Calculated properties

Calculations on an isolated sheet of InTe (+1% biaxial strain in its plane) with HSE yield an electron affinity of 3.98 eV.